Computed values

formula & symmetry & system & theory & computed band gap [eV] \\
\hline
CaAu2GeS2Se2 & C2 & +2.4% isotropic strain within the (100) plane & HSE06+D3 & 1.77 \\